Calculated properties

AgBiOSe [P4/nmm] was studied in r2SCAN+rVV10, where its enthalpy of formation equals -0.75 eV/atom.

Within DFT-r2SCAN, PbCl2-type BaBr2 is found to have an enthalpy of formation of -2.55 eV/atom. Experimentally, BaBr2 (Pnma) has a formation enthalpy of -180.4 kcal/mol (298 K).

Within DFT-r2SCAN, Al3NdNi2 [P6/mmm] is found to have an enthalpy of formation of -0.62 eV/atom.

AlLiO4Zr [Imma] was studied in DFT-r2SCAN, where its enthalpy of formation equals -3.14 eV/atom.

HIO4Zn [Cc] was studied in r2SCAN+rVV10, where its enthalpy of formation equals -0.85 eV/atom.

Bi2MoO6 [Aea2] was studied in DFT-HSE06, where its enthalpy of formation equals -1.54 eV/atom.

B2LaRu2 [Fddd] was studied in DFT-r2SCAN, where its enthalpy of formation equals -0.60 eV/atom.

Fe15Pt40As [P1] was studied in DFT-r2SCAN, where its enthalpy of formation equals -0.22 eV/atom.

Within PBE0, Ga2O7Si2 [P21/c] is found to have an enthalpy of formation of -2.46 eV/atom.

ClGdMoO4 [C2/m] was studied in DFT-r2SCAN, where its enthalpy of formation equals -2.71 eV/atom.

ScIn15Sb16 [Cm] was studied in r2SCAN+rVV10, where its enthalpy of formation equals -0.21 eV/atom.

Within DFT-r2SCAN, HfN5Tm4 [I4/m] is found to have an enthalpy of formation of -2.12 eV/atom.

Within r2SCAN+rVV10, GaHf2P2Sb [P-4m2] is found to have an enthalpy of formation of -0.74 eV/atom.

Within DFT-r2SCAN, Ag4Sn [I4/m] is found to have an enthalpy of formation of 0.03 eV/atom.

cristobalite-type BPO4 [I-4] was studied in DFT-HSE06, where its enthalpy of formation equals -2.42 eV/atom.

Within r2SCAN+rVV10, Br3La3Si [I4132] is found to have an enthalpy of formation of -1.71 eV/atom.

Within DFT-r2SCAN, Sm3OSF5 [Pm] is found to have an enthalpy of formation of -4.07 eV/atom.

Hf12MoO32Sn3 [C2] was studied in DFT-r2SCAN, where its enthalpy of formation equals -3.28 eV/atom.

Within DFT-r2SCAN, As6Ca5Ge2 [Pbam] is found to have an enthalpy of formation of -1.02 eV/atom.

Ba7EuO16 [Cm] was studied in PBE0, where its enthalpy of formation equals -1.92 eV/atom.

Bi2InLi3 [P-3m1] was studied in r2SCAN+rVV10, where its enthalpy of formation equals -0.38 eV/atom.

Within DFT-r2SCAN, Hf2MgPt2 [P4/mbm] is found to have an enthalpy of formation of -0.97 eV/atom.

CoGe8Sn23Te32 [Cm] was studied in r2SCAN+rVV10, where its enthalpy of formation equals -0.19 eV/atom.

Al16Ba7HoO32 [P1] was studied in r2SCAN0, where its enthalpy of formation equals -3.35 eV/atom.

Within DFT-r2SCAN, Bi2INdO4 [P4/mmm] is found to have an enthalpy of formation of -2.04 eV/atom.

CaPt5 [P6/mmm] was studied in DFT-r2SCAN, where its enthalpy of formation equals -0.59 eV/atom.

CuSnZr [Pnma] was studied in DFT-r2SCAN, where its enthalpy of formation equals -0.43 eV/atom.

Ag2AlInSe4 [I-4] was studied in HSE06+D3, where its enthalpy of formation equals -0.59 eV/atom.

Within HSEsol, Cu11NaNb4Te16 [I-42m] is found to have an enthalpy of formation of -0.40 eV/atom.

Within DFT-PBEsol, CaHfSb2 [R-3m] is found to have an enthalpy of formation of -0.76 eV/atom.

Within r2SCAN+U, CoHo3O6 [Cmc21] is found to have an enthalpy of formation of -3.31 eV/atom.

Within DFT-r2SCAN, forsterite (Mg2SiO4) [Pnma] is found to have an enthalpy of formation of -3.08 eV/atom. In experiments on Mg2SiO4 (Pnma), the formation enthalpy is -2173 kJ/mol (forsterite, 298.15 K).